According to r2SCAN, the Ru₄Ir₃ (12-30) surface in P6₃/m has an E_vac − EF of 5.1 eV.